* rhombohedral TaFrF6 (space group R-3): r2SCAN basal-plane hole effective mass 16 m0, c-axis hole mass mh,c 23 m0
* monoclinic AuLiBr4 (space group P21/c): r2SCAN+rVV10 mean Bader atomic volume of lithium 4.0 Å^3, mean Bader atomic volume of gold 20.2 Å^3, mean Bader atomic volume of bromine 33.5 Å^3
* monoclinic Au8Pd3 (space group C2/m): r2SCAN hyperbolic bandwidth 0.00 eV, mean imaginary part of the interband dielectric function from 800 to 2500 nm 26
* monoclinic GaNaSeS (space group Cc): r2SCAN+rVV10 energy above the convex hull 5 meV per atom, cohesive energy (E_coh) 3.55 eV atom⁻¹, density 3.58 g/cm³
* rhombohedral K2ZrI6O18 (space group R-3): r2SCAN Bader partial charge averaged over K sites 0.90 e, Bader partial charge averaged over Zr sites 2.75 e, Bader partial charge averaged over I sites 2.71 e, Bader partial charge averaged over O sites -1.16 e
* orthorhombic Al3CuIr2ZrHf2 (space group Amm2): r2SCAN mean Bader atomic volume of hafnium 13.5 Å^3, mean Bader atomic volume of zirconium 13.5 Å^3, mean Bader atomic volume of iridium 28.6 Å^3, mean Bader atomic volume of copper 24.1 Å^3, mean Bader atomic volume of aluminum 9.9 Å^3
* monoclinic AgLiKCl3 (space group P21/m): r2SCAN+rVV10 energy above the convex hull 29 meV per atom, cohesive energy (E_coh) 3.27 eV atom⁻¹, density 3.11 g/cm³
* monoclinic AlPSe4 (space group C2/c): r2SCAN+rVV10 effective mass of electrons in the [10−1] direction 0.53 m0, electron effective mass at 2° from [101] 1.0 m0, electron effective mass along the b axis 1.3 m0
* tetragonal Pt4TiLi3 (space group I4/mmm): r2SCAN unscreened Drude plasma energy 5.44 eV, unscreened plasma energy (minimum over polarisation directions) 5.14 eV, lowest plasmon energy ħω_pl 9.71 eV, −ε1/ε2 at 633 nm 0.68, absorptance averaged over the solar spectrum in the opaque limit 31 %, visible light transmittance of a 10 nm film 24 %
* Hf3Zr3MnSn2 (space group P-62m): r2SCAN magnetic moment 0.31 μB/atom
* tetragonal Pd3Sc2Y (space group P4/mmm): r2SCAN NN Sc–Pd separation 2.82 Å, NN Y–Pd separation 3.06 Å
* Pd5B2 (space group C2/c): r2SCAN electric field gradient Vzz at B 0.55 ×10²¹ V/m², (Vxx − Vyy)/Vzz at the B site 0.48, size of the B NMR quadrupolar coupling CQ 0.541 MHz, highest B NQR frequency 0.281 MHz
* tetragonal Sn3Rh4MnSr2 (space group P-4m2): r2SCAN NN Mn–Rh separation 2.62 Å, NN Rh–Sn separation 2.62 Å, NN Sr–Sn separation 3.41 Å
* CsCd2ScBr8 (space group C2/m): r2SCAN+rVV10 enthalpy of formation -1.46 eV atom⁻¹
* monoclinic Cs5IF4 (space group C2/m): r2SCAN non-SOC r2SCAN band gap 4.02 eV
* monoclinic NaGeS2 (space group P2/m): HSE06 calculated direct band gap 2.02 eV, calculated electronic band gap Eg with SOC included 2.02 eV
* triclinic GaNi5Ti6 (space group P-1): r2SCAN unscreened plasma frequency 2.26 eV, vF,rms 1.87 ×10⁵ m/s, ρ0 × λ 20.4 ×10⁻¹⁶ Ω m², lowest plasma frequency ωp 1.72 eV, highest plasma frequency ωp in any direction 2.83 eV, resistivity scaling figure of merit ρλ for the best axis 14.6 ×10⁻¹⁶ Ω m²
* monoclinic VSrBaS4 (space group P21/m): r2SCAN+rVV10 shifted to the HSE06 gap calculated optical absorption onset relative to Eg 0.01 eV, absorption threshold for vertical transitions at α = 10 μm⁻¹ 1.46 eV, direct-transition absorption coefficient α(589 nm) 1.1 per μm, ideal solar cell efficiency for a 0.5 μm thick absorber with direct absorption only 30.5 %
* tetragonal GaAu8 (space group I4/mmm): r2SCAN real part of the dielectric constant at a wavelength of 633 nm -13, absorptive part ε2 of the complex permittivity for 633 nm light 5.6
* tetragonal SnPdRhTi (space group I-4m2): r2SCAN Ti 3d PDOS at EF (states/eV/Ti atom) 0.38, Rh 4d PDOS at EF (states/eV/Rh atom) 0.31, Pd 4d PDOS at EF (states/eV/Pd atom) 0.20, Sn 5s PDOS at EF (states/eV/Sn atom) 0.002, Sn 5p PDOS at EF (states/eV/Sn atom) 0.17
* monoclinic Ga3Zr2Hf4N3 (space group C2/c): r2SCAN Hf 5d PDOS at EF (states/eV/Hf atom) 0.47, Zr 4d PDOS at EF (states/eV/Zr atom) 0.55, Ga 4s PDOS at EF (states/eV/Ga atom) 0.013, Ga 4p PDOS at EF (states/eV/Ga atom) 0.20, N 2p PDOS at EF (states/eV/N atom) 0.051
* Hf2Al3C4 (space group P63/mmc): r2SCAN Bader partial charge averaged over Hf sites 2.00 e, Bader partial charge averaged over Al sites 2.38 e, Bader partial charge averaged over C sites -2.78 e
* Pb3Bi2S6 (space group C2/m): r2SCAN+rVV10 enthalpy of formation -0.57 eV atom⁻¹
* triclinic Y8C3Te2 (space group P-1): r2SCAN EF-referenced center of mass of the occupied Te 5p partial DOS -4.16 eV